reaction TiCpNCl2* → TiCpNCl* + Cl* on N/Ti-terminated TiN(100); rev-vdW-DF2; Ti-Cl distance in the transition state (breaking bond): 2.71 Å; magnitude of the transition state's imaginary frequency (rigid slab): 25 cm-1; net Bader charge on the adsorbate in the transition state: -1.16 e; zero-point correction to the forward barrier: 0.00 eV